## Ga5AlN6 (No. 8)
GFN1-xTB (tight binding) results
volume: 12.9 Å3/atom